Compound, Symmetry, System, Theory, Result
TiVO4, Pmc21, -, PBEsol+DMFT, long-time d-shell moment in the paramagnet (maximum over sites) 0.962 μB; max. instantaneous d moment 1.581 μB
VIn4, Im-3m, -, PBEsol+DMFT, long-time d-shell moment in the paramagnet (maximum over sites) 1.098 μB; max. instantaneous d moment 2.173 μB; effective mass enhancement 1.877
zinc-blende BeS, F-43m, "Rh substituting for Be, 1 in 27", PBEsol+DMFT, long-time d-shell moment in the paramagnet (maximum over sites) 2.104 μB; max. instantaneous d moment 2.251 μB
vanadium(III) oxyfluoride, "P41212, No. 92", -, PBEsol+DMFT, long-time d-shell moment in the paramagnet (maximum over sites) 1.973 μB; max. instantaneous d moment 2.151 μB
L12 titanium trialuminide, -, "tungsten dopant on a titanium site, 25% W", PBEsol+DMFT, long-time d-shell moment in the paramagnet (maximum over sites) 0.204 μB; max. instantaneous d moment 1.646 μB
ZrVSi2O7, "C2, No. 5", -, PBEsol+DMFT, long-time d-shell moment in the paramagnet (maximum over sites) 2.943 μB; max. instantaneous d moment 3.009 μB
Ti3CoZn2, "P4/mmm, No. 123", "(110) facet, 8.5 Å film", PBEsol+DMFT, long-time d-shell moment in the paramagnet (maximum over sites) 0.832 μB; max. instantaneous d moment 1.915 μB; effective mass enhancement 1.570
Fe4Co3Ni9, "P-4m2, No. 115", -, PBEsol+DMFT, long-time d-shell moment in the paramagnet (maximum over sites) 2.537 μB; max. instantaneous d moment 2.749 μB
Ba2NiF6, -, "(0001) thin film, about 9 Å thick (on the ordered crystal's own axes), with Sr for the outermost Ba", PBEsol+DMFT, long-time d-shell moment in the paramagnet (maximum over sites) 1.924 μB; max. instantaneous d moment 1.943 μB
Ti8C4O3, "C2/m, No. 12", -, PBEsol+DMFT, long-time d-shell moment in the paramagnet (maximum over sites) 0.096 μB; max. instantaneous d moment 1.532 μB
Fe6Co, "I4/mmm, No. 139", "(001) facet, 9.8 Å film", PBEsol+DMFT, long-time d-shell moment in the paramagnet (maximum over sites) 2.616 μB; max. instantaneous d moment 2.818 μB
La2Pd2PAsO2, "P4mm, No. 99", "tin dopant on an arsenic site, 1 in 4", PBEsol+DMFT, long-time d-shell moment in the paramagnet (maximum over sites) 0.035 μB; max. instantaneous d moment 0.793 μB
xifengite (Fe5Si3), -, -, PBEsol+DMFT, long-time d-shell moment in the paramagnet (maximum over sites) 1.048 μB; max. instantaneous d moment 1.985 μB
Ti4MnIr, "P4/mmm, No. 123", "silver dopant on an iridium site, 1 in 4", PBEsol+DMFT, long-time d-shell moment in the paramagnet (maximum over sites) 0.742 μB; max. instantaneous d moment 2.055 μB
TiVZn4, "P4/mmm, No. 123", -, PBEsol+DMFT, long-time d-shell moment in the paramagnet (maximum over sites) 0.463 μB; max. instantaneous d moment 2.017 μB; effective mass enhancement 1.433
φ-AgIn2, "I4/mcm, No. 140", "molybdenum dopant on an indium site, 1 in 16", PBEsol+DMFT, long-time d-shell moment in the paramagnet (maximum over sites) 1.550 μB; max. instantaneous d moment 2.447 μB